Calculated properties

formula & system & theory & remark & d$_{min}$(Zr–O) [Å] & longest Zr–O bond [Å] & length of the Zr-N bond to the adsorbed species [Å] \\
\hline
hydroxylated monoclinic ZrO2(-111), with 4.5 bridging OH per nm² & surface Zr atom (bonded to 6 O, and to N of the adsorbate; 1.5 Å below the adsorbate-free surface's top heavy atom) beside reacted Hf(NEtMe)4 (turned into C12H33HfN4 (with H from the slab, on O and Zr)), coverage 0.75 per nm² & r²SCAN+rVV10 & other products may be lower & 2.04 & 2.53 & 2.37 \\